Calculated properties

We ran GGA-PBEsol on AlB3P4 [No. 8] (under biaxial strain of +1.6% in the (010) plane, other dimensions fixed) and found that its energy relative to the unstrained cell is 7.570 meV/atom and its mean in-plane stress, positive in tension is 5.448 GPa.

We ran MACE-MPA-0 (machine-learned potential) on cadmium selenide (CdSe) [No. 136] (under +3.6% shear between [110] and [001]) and found that its energy relative to the unstrained cell is 1.403 meV/atom and its shear stress is 0.394 GPa.

When LiNbO3-type ZnTiO3 [R3c] (+0.8% uniaxial strain along [1-100]) is calculated with GGA-PBEsol, the energy relative to the unstrained cell is 0.438 meV/atom and the uniaxial stress, positive in tension is 1.711 GPa.

When Ruddlesden-Popper K3Zn2F7 (under biaxial strain of +2.4% in the (100) plane, other dimensions fixed) is calculated with optB88-vdW, the energy relative to the unstrained cell is 7.082 meV/atom and the mean in-plane stress, positive in tension is 2.936 GPa.

We ran MACE-MPA-0 (machine-learned potential) on TaRuCo intermetallic [No. 194] (uniaxial [0001] strain of +3%, laterally clamped) and found that its energy relative to the unstrained cell is 16.32 meV/atom and its uniaxial stress, positive in tension is 11.77 GPa.

When delafossite AgAlO2 [No. 166] (uniaxial strain ε = -0.75% along [1-100]) is calculated with r²SCAN, the energy relative to the unstrained cell is 0.636 meV/atom and the uniaxial stress, positive in tension is -2.243 GPa.

We ran SevenNet-l3i5+D3(BJ) (machine-learned potential) on γ-InSe (uniaxial strain ε = -0.8% along [11-20]) and found that its energy relative to the unstrained cell is 0.272 meV/atom and its uniaxial stress, positive in tension is -0.367 GPa.

When Ba4SiGeS4Se4 [No. 6] (uniaxial strain ε = +1.5% along [010]) is calculated with MACE-MPA-0 (machine-learned potential), the energy relative to the unstrained cell is 0.897 meV/atom and the uniaxial stress, positive in tension is 0.621 GPa.

When CsRbTeF6 [P3] (-0.5% biaxial strain in the (0001) plane) is calculated with SevenNet-l3i5 (machine-learned potential), the energy relative to the unstrained cell is 0.108 meV/atom and the mean in-plane stress, positive in tension is -0.177 GPa.

We ran r²SCAN on magnesium zinc oxide (Mg2ZnO3) [No. 139] (uniaxial strain ε = +2.4% along [110]) and found that its energy relative to the unstrained cell is 3.405 meV/atom and its uniaxial stress, positive in tension is 4.757 GPa.

When Be3ZnSeTe3 [Pm] (+1% biaxial strain in the (100) plane) is calculated with r²SCAN, the energy relative to the unstrained cell is 1.928 meV/atom and the mean in-plane stress, positive in tension is 1.334 GPa.

When SrSiO3 [No. 221] (uniaxial [110] strain of -2.4%, laterally clamped) is calculated with r²SCAN, the energy relative to the unstrained cell is 9.723 meV/atom and the uniaxial stress, positive in tension is -13.07 GPa.

We ran GFN1-xTB (tight binding) on GaAlP2 [R3m] (+0.75% biaxial strain in the (0001) plane) and found that its energy relative to the unstrained cell is 1.160 meV/atom and its mean in-plane stress, positive in tension is 1.120 GPa.

We ran PBEsol+D3 on Ca4AsSbO [No. 107] ((100) plane strained biaxially by -0.8%) and found that its energy relative to the unstrained cell is 1.158 meV/atom and its mean in-plane stress, positive in tension is -1.030 GPa.

We ran PET-MAD-S 1.6 (machine-learned potential) on cadmium indium sulfide (CdIn2S4) [No. 121] (under +4.5% shear between [001] and [100]) and found that its energy relative to the unstrained cell is 3.355 meV/atom and its shear stress is 0.931 GPa.

When TiO2-II ((001) plane strained biaxially by -0.5%) is calculated with r²SCAN, the energy relative to the unstrained cell is 0.591 meV/atom and the mean in-plane stress, positive in tension is -1.877 GPa.

We ran PET-OMAD-S+D3(BJ) (machine-learned potential) on rock-salt BaO (under biaxial strain of +1% in the (110) plane, other dimensions fixed) and found that its energy relative to the unstrained cell is 2.264 meV/atom and its mean in-plane stress, positive in tension is 1.736 GPa.

We ran PET-OMat-S (machine-learned potential) on InGeGaTe3 [I4mm] (+2% biaxial strain in the (100) plane) and found that its energy relative to the unstrained cell is 3.719 meV/atom and its mean in-plane stress, positive in tension is 1.030 GPa.

We ran r²SCAN on Ga6AlAsSb6 [No. 44] (uniaxial [100] strain of +1%, laterally clamped) and found that its energy relative to the unstrained cell is 0.950 meV/atom and its uniaxial stress, positive in tension is 1.077 GPa.

When titanium nickel silicide (TiNiSi4) [No. 166] (uniaxial strain ε = -0.75% along [11-20]) is calculated with PET-OMat-S (machine-learned potential), the energy relative to the unstrained cell is 0.307 meV/atom and the uniaxial stress, positive in tension is -0.917 GPa.

We ran GGA-PBEsol on aluminum arsenide (AlAs) ((001) plane strained biaxially by -0.75%) and found that its energy relative to the unstrained cell is 0.908 meV/atom and its mean in-plane stress, positive in tension is -0.824 GPa.

When Mg3CdTeS3 [No. 160] (uniaxial strain ε = +0.5% along [11-20]) is calculated with GGA-PBEsol, the energy relative to the unstrained cell is 0.088 meV/atom and the uniaxial stress, positive in tension is 0.222 GPa.

We ran PET-MAD-S 1.6+D3(BJ) (machine-learned potential) on tetragonal PbTiO3 [No. 99] ((110) plane strained biaxially by +1%) (remark: doubtful: it relaxed to a cell whose proportions differ from the given one's by over 8%) and found that its energy relative to the unstrained cell is 1.488 meV/atom and its mean in-plane stress, positive in tension is 1.870 GPa.

We ran MS2 on full-Heusler TaFe2Al ((110) plane strained biaxially by +0.8%) and found that its energy relative to the unstrained cell is 1.151 meV/atom and its mean in-plane stress, positive in tension is 3.924 GPa.

We ran rev-vdW-DF2 on Mg3BN3 [No. 194] ((0001) plane strained biaxially by -0.75%) and found that its energy relative to the unstrained cell is 0.949 meV/atom and its mean in-plane stress, positive in tension is -1.647 GPa.

We ran r²SCAN on NaHS [I4/m] (+2.4% biaxial strain in the (001) plane, other dimensions held) and found that its energy relative to the unstrained cell is 2.408 meV/atom and its mean in-plane stress, positive in tension is 0.835 GPa.

We ran r²SCAN on RbKAlF5 [Pmmm] (+4.5% shear strain between [010] and [100]) and found that its energy relative to the unstrained cell is 1.646 meV/atom and its shear stress is 0.694 GPa.

When cesium rubidium bismuth fluoride (CsRb2BiF6) [No. 146] ((0001) plane strained biaxially by +1%) is calculated with PET-MAD-S 1.6 (machine-learned potential), the energy relative to the unstrained cell is 0.640 meV/atom and the mean in-plane stress, positive in tension is 0.454 GPa.

When GaAl3P2Sb2 [No. 115] (uniaxial strain ε = -1% along [001]) is calculated with GGA-PBEsol, the energy relative to the unstrained cell is 0.455 meV/atom and the uniaxial stress, positive in tension is -0.591 GPa.

We ran GGA-PBEsol on KCaI2Br [No. 1] (under biaxial strain of +3% in the (001) plane, other dimensions fixed) and found that its energy relative to the unstrained cell is 7.701 meV/atom and its mean in-plane stress, positive in tension is 0.950 GPa.

We ran PET-OMat-S (machine-learned potential) on Al2B4N3P3 [No. 21] (uniaxial strain ε = -1.5% along [100]) and found that its energy relative to the unstrained cell is 2.285 meV/atom and its uniaxial stress, positive in tension is -4.705 GPa.

When antifluorite Li2O (uniaxial strain ε = +0.5% along [001]) is calculated with PET-MAD-S 1.6 (machine-learned potential), the energy relative to the unstrained cell is 0.160 meV/atom and the uniaxial stress, positive in tension is 1.223 GPa.